Calculated properties

Formula	Space group	Method	Result
Cd3CrO6	P-1	r²SCAN+rVV10	modulus of rigidity (G) 25 GPa; Young's modulus (Y) 70 GPa
Sc3Te2S2	C2/m	r²SCAN, from the Fermi surface	directionally averaged Drude plasma energy 2.77 eV
AuSc3O	I4/mcm	r²SCAN+rVV10	atomic volume 16.4 Å³ per atom
VBiSrO5	P-1	r2SCAN	ρ 5.59 g/cm3; formation energy ΔE_cp relative to the most competing phases -22 meV per atom; cohesive energy per atom 5.39 eV per atom